Computed values

compound  case  method  remark  ²⁹Si principal hyperfine coupling constant (smallest in magnitude) [MHz]  ²⁹Si principal hyperfine coupling constant (intermediate in magnitude) [MHz]  silicon-29 hyperfine interaction along the principal axis of strongest coupling [MHz]
c-Si  Fe$_\text{i}$ center, charge +1, spin 3/2, about C3v symmetry, nucleus: Si with 4 Si at 2.35 to 2.42 Å and 1 Fe at 2.43 Å, 2.43 Å from the atom with the most spin, mean of 3 alike  HSE06  the isotropic part lacks core polarization  0.52  -2.48  -2.68